According to ωB97M-V//r2SCAN+rVV10, the reaction Hf(OCH3)2* + F* + Si(CH3)3(OCH3)(g) → Hf(OCH3)3* + SiF(CH3)3(g) at a top Hf atom (originally bonded to 6 F) on amorphous HfF4 (a-HfF4) (1.39 nm² cell) (remark: not checked against measurements; one site of one small amorphous model) has a reaction energy of ligand uptake of -0.23 eV.

According to rev-vdW-DF2, one layer of Bi2Se3 placed on one layer of In2Se3 in its polar α phase (1×1 on 1×1 cells, the polar layer strained to fit, as the polar layer's dipole switches from away from Bi2Se3 to toward it) (remark: not checked against measurements; sensitive to the choice of valence shells) has a total-energy change per area, ΔE_tot/A of 1.67 meV/Å².

At the HSE06 on r2SCAN geometries level, an O atom (bonded to 2 In and 1 Zn at 1.92 to 2.07 Å) in indium zinc oxide (amorphous, 5 In per 1 Zn) (defect-free, quenched sample 4) (remark: such values missed their lab check; a learned potential made the glass) shows a nuclear quadrupole coupling constant C_Q of ¹⁷O of 5.13 MHz.

At the rev-vdW-DF2 level, the band of the bend of OH bonded to Si (mixed with the Si-O stretch of OH bonded to Si; motion of the slab's own bonds; the higher in wavenumber of 2 such; one mode per cell) at the reacting site after the step O-H* + MoOCl4 → O-MoOCl3* + HCl on Q³ α-cristobalite SiO2(101) surface (4.9 SiOH nm⁻²) (1.6 nm² cell) (remark: not checked against measurements; the product may have lower forms) shows an infrared band strength per cell for out-of-plane polarisation of 100 km/mol.

According to rev-vdW-DF2, subsurface interstitial O under the ferromagnetic Ni(111) surface (the most weakly bound atom of an adsorbed layer of 4.2 O atoms/nm² (2 per cell), with the others left on the surface, most stable site 2.15 to 4.3 Å deep) has a vertical position of O above the clean surface's outermost atoms of -2.91 angstrom, a shortest d(O–Ni) of 1.88 angstrom, a r(O···O) to the closest other O in the layer of 4.46 angstrom, a Bader charge of the oxygen atom of -0.98 e and a net change in the slab magnetic moment of -0.6 Bohr magnetons.

At the LAK with a full core hole on r2SCAN geometries level, an O atom (neighbours In at 2.04 Å (which has 5 O), In at 2.12 Å (6 O), In at 2.23 Å (6 O), Zn at 2.25 Å (5 O); 3.05 Å from the defect) at an O vacancy (charge +2; the missing O was bonded to 2 In, 1 Ga and 1 Zn; nearest metals In at 2.3 Å, Zn at 2.5 Å, Ga at 2.8 Å, In at 2.8 Å and Ga at 3.0 Å) in a-In–Ga–Zn–O with cation ratio In:Ga:Zn = 1:1:2 (1 eV broadening, energy scale calibrated to ZnO's measured peak) (remark: not checked against measurements; a learned potential made the glass) shows an O K-edge XANES peak height (absolute cross section, peak 1 of 3) of 0.91 Mb, a X-ray absorption cross-section σ at the 2nd of 3 O K-edge peaks of 0.74 Mb and an oxygen K-edge X-ray absorption cross section at peak 3 of 3 of 0.56 Mb.

According to rev-vdW-DF2//r2SCAN+rVV10, the ligand transfer F* + BCl3 → Cl* + BFCl2, which hands Cl to a top Sn atom (originally bonded to 6 F; already with 2 Cl in place of as many F) on SnF4 surface with (001) orientation (1.65 nm² cell) (remark: r2SCAN+rVV10 missed its lab check on barriers) has an activation barrier relative to the adsorbed state of 0.46 eV, a transition-state energy relative to the separated reactants of 0.18 eV and a barrier for the reverse step, starting from the adsorbed products of 0.13 eV.

At the RPBE//r2SCAN+rVV10 level, the reaction O-SiH(NMe2)2* + H2O → O-SiH(NMe2)(OH)* + HNMe2 (co-reactant's ligand exchange; following O-H* + SiH(NMe2)3 → O-SiH(NMe2)2* + HNMe2; the grafted Si is bonded to one O of the surface) on hydroxylated monoclinic HfO2(-111), with 2.3 terminal OH and 2.3 bridging OH per nm² (1.31 nm² cell) (remark: not checked against measurements; includes a rearrangement after desorption; the by-product is still bonded) shows an energy required to desorb the gaseous product of -1.06 eV.

At the r2SCAN on HSE06 geometries level, Al on C's site next to Mg on C's site in C (Fd-3m) (charge 0, spin 1/2, about Cs symmetry, nucleus: C with 3 C at 1.50 to 1.53 Å and 1 Al at 1.93 Å, with the most spin, mean of 2 alike) shows a spin density integrated over the atom's Voronoi cell of 0.210 electrons.

According to LAK with a full core hole on r2SCAN geometries, an O atom (neighbours Zn at 2.02 Å (which has 4 O), Zn at 2.04 Å (4 O), In at 2.09 Å (5 O), In at 2.16 Å (6 O)) in amorphous In-Zn oxide (In:Zn = 1:2) (defect-free, quenched sample 1, 1 eV broadening, energy scale calibrated to ZnO's measured peak) (remark: not checked against measurements; a learned potential made the glass) has an O K-edge XANES peak height (absolute cross section, peak 1 of 3) of 1.21 Mb, a X-ray absorption cross-section σ at the 2nd of 3 O K-edge peaks of 0.88 Mb and an oxygen K-edge X-ray absorption cross section at peak 3 of 3 of 0.39 Mb.

According to harmonic transition-state theory on optB88-vdW//rev-vdW-DF2, the reaction SiH3N(CH3)2* → N(CH3)2* + SiH3* on Ni/Si-terminated NiSi(111) precovered with 1.9 acac per nm² (1.54 nm² cell, acac: acetylacetonate) (remark: the same calculation in rev-vdW-DF2 missed its lab check on clean surfaces' barriers; no saddle, and the path may rise further; may be too fast, as any rise to the separated fragments isn't counted) has a log10 of the probability of reaction per impinging gas molecule at 300 °C, provided the layer does not block it of -4.9.

At the GGA-PBEsol level, the band of the symmetric Mo-C stretch of CH2 bonded to C and three Mo (mixed with the skeletal bend at CH2 bonded to C and three Mo; skeletal bend at Mo bonded to C and 10 Mo; one mode per cell) at the reacting site after the step ZnEt2 → ZnEt* + Et* on bare (110)-oriented Mo (1.1 nm² cell) (remark: not checked against measurements; the product may have lower forms) shows an infrared band strength per cell for out-of-plane polarisation of 0.0 km/mol.

At the r2SCAN with half a core hole level, an O atom (neighbours In at 2.15 Å (which has 5 O), In at 2.17 Å (5 O), In at 2.27 Å (6 O), In at 2.38 Å (6 O); 2.65 Å from the defect) at an O vacancy (charge +2; the missing O was bonded to 4 In; nearest metals In at 2.2 Å, In at 2.4 Å, In at 2.5 Å, In at 2.8 Å and Zn at 3.3 Å) in a-In–Ga–Zn–O with cation ratio In:Ga:Zn = 3:1:1 (remark: such values missed their lab check; a learned potential made the glass; includes a lasting rearrangement of the glass) shows a shift in the O K-edge absorption threshold with respect to the same atom without the defect of -0.40 eV and an O K-edge XAS centroid shift vs. the same atom in the defect-free structure of -0.45 eV.

According to LAK on r2SCAN geometries, crystalline InGaZnO4 (R3m) at a substitutional Br doping level of 1.4×10²¹/cm³ (O-site fraction 2.78%) (crystal with Ga and Zn in separate layers, periodic array of neutral dopants, site beside 1 Ga and 3 Zn, at the undoped r2SCAN lattice, site symmetry m, no spin-orbit coupling) (remark: not checked against measurements) has an rms electron–defect scattering matrix element of the dopant multiplied by supercell volume Ω, for q = 0.73 Å⁻¹ at 1.51 eV from the conduction band edge of 25 eV Å³.

At the rev-vdW-DF2 level, the reaction CoH(PF3)3* → CoH(PF3)2* + PF3* on Co/Si-terminated CoSi2(110) shows a d(Co–P) at the transition state for the bond being cleaved of 3.51 angstrom, a rigid-slab imaginary frequency at the first-order saddle point, given as a positive number of 23 cm^-1, a net Bader charge of the adsorbate at the transition state of -0.48 e and a zero-point vibrational energy correction to the forward reaction barrier of -0.06 eV.

According to rev-vdW-DF2//r2SCAN+rVV10, the ligand transfer F* + Si(CH3)3(NMe2) → NMe2* + SiF(CH3)3, which hands NMe2 to a top Mg atom (originally bonded to 5 F) on MgF2 surface with (110) orientation (1.58 nm² cell) (remark: r2SCAN+rVV10 missed its lab check on barriers) has an activation barrier relative to the adsorbed state of 1.75 eV, a transition-state energy relative to the separated reactants of 0.66 eV, a barrier for the reverse step, starting from the adsorbed products of 0.04 eV and an Ea,overall (largest rise from any state to a later one, incl. desorption) of 2.49 eV.